At the WC level, an atomically thin sheet of WMoSe4 (+1.5% in-plane uniaxial strain perpendicular to the shortest lattice vector) shows an electron affinity of 3.87 eV. According to PBEsol, FeGaO3 (R32) has a Voigt–Reuss–Hill shear modulus of 77.18 GPa, a Young's modulus (Voigt–Reuss–Hill average) of 205.5 GPa and a maximum local spin moment of 3.417 μ_B. In experiments on FeGaO3 (Pc2_1n, Pna21), the ordered moment is 3.9 μB (for Fe, Fe1 site). According to SevenNet-0 (machine-learned potential), W has a B_0 of 300 GPa. Experimentally, it has a bulk modulus of 311 GPa (bcc). At the PBE+D3(BJ) level, SbTaC2 (R3m) shows a D_calc of 7.489 g/cm³, an average nearest-neighbor distance of 2.093 angstrom, a cell parameter a of 3.389 angstrom, a c-axis lattice parameter of 21.85 angstrom and a ⟨d⟩ from the Ta site to its 4 NNs of 2.047 angstrom. According to PBEsol, Ni3ISn2N (R3m) has a cell parameter a of 5.783 angstrom, a c-axis lattice parameter of 12.35 angstrom, a D_calc of 7.723 g/cm³, an average nearest-neighbor distance of 2.097 angstrom, a minimum first-shell distance around Sn of 2.257 angstrom and a maximum first-shell bond length around tin of 2.717 angstrom. At the PBEsol level, CdPtH6 (R-3) shows a cell parameter a of 4.543 angstrom, a c-axis lattice parameter of 11.98 angstrom, a D_calc of 7.292 g/cm³, an average nearest-neighbor distance of 1.693 angstrom, a minimum first-shell distance around Cd of 2.043 angstrom and a maximum first-shell bond length around cadmium of 2.043 angstrom. At the PBE level, Hg3SSeTe (P3m1) shows a B_0 of 41 GPa. According to LDA, Li2TaNbO6 (R3) (ordering with R3 symmetry, 40% of pairs unlike) has a formation enthalpy of -2.89 eV/atom. At the PBEsol level, Y2InPb5 (I4/mmm) (remark: doubtful: it includes the strain energy of another functional's geometry) shows a formation enthalpy of -0.34 eV/atom. According to HSE06, an atomically thin sheet of PtTe2 has a valence band maximum below the vacuum level of 5.13 eV. At the GFN1-xTB (tight binding) level, GeSi5N8 (R-3m) shows an electron band mass of 0.38 mₑ. According to GFN1-xTB (tight binding), PbSi7 (R3m) has an average volume per atom of 24.1 Å³/atom. According to PBEsol, Cs2Pb2Br3I3 (Pmmm) has a maximum first-shell bond length around cesium of 4.468 angstrom. At the PBEsol level, Co2PtAl (Pmmm) (+1.6% biaxial strain in the (100) plane, other dimensions held) shows a near-Fermi-level density of states (DOS, window half-width ≈ 0.2 eV) of 1.227 states/eV per atom, a Fermi-surface average of v_F of 2.239 10⁵ m/s, a spin polarisation of the electronic states near the Fermi level of -65.89 %, a maximum local spin moment of 1.195 μ_B, a strain energy of 9.677 meV atom⁻¹ and a mean in-plane stress σ_∥ (positive = tensile) of 7.609 GPa. At the WC level, Mg3ZnO4 (Pm-3m) (sheared by +1.5% between the [001] and [110] axes) (remark: doubtful) shows a directionally averaged hole effective mass (harmonic mean) of 0.941 mₑ. According to PET-MAD-S 1.6 (machine-learned potential), BaHfAsBi (R3m) has a C44 of 50.34 GPa, a Poisson's ratio (Hill) of 0.221, an isotropic aggregate V_P of 3.580 km/s, a transverse elastic wave velocity in the polycrystal of 2.142 km/s and a Debye temperature derived from elastic moduli of 227.0 K.